First-principles data

1. α-GaN, vacancy–Mn defect pair (V_Ga–Mn_Ga), charge +1, spin 2, about C1 symmetry, nucleus: Ga with 4 N at 1.93 to 1.94 Å, 4.53 Å from the atom with the most spin: PBEsol on HSE06 geometries (remark: a state with opposed spins is lower; the ground state is unsure; the isotropic part lacks core polarization) ⁶⁹Ga isotropic hyperfine coupling -20.3 MHz, Ga-69 dipolar hyperfine constant A_dip (A∥ = A_iso + 2A_dip) -0.50 MHz
2. β-Ga2O3 (C2/m), Os dopant on a Ga site (Os_Ga), charge +2, spin 3/2, on the Ga site with 6 O at a mean 2.00 Å, about Cs symmetry, nucleus: Ga with 4 O at 1.81 to 1.90 Å, 3.41 Å from the atom with the most spin, mean of 2 alike: HSE06 (remark: the isotropic part lacks core polarization) ⁶⁹Ga isotropic hyperfine coupling 12.0 MHz, Ga-69 dipolar hyperfine constant A_dip (A∥ = A_iso + 2A_dip) 1.55 MHz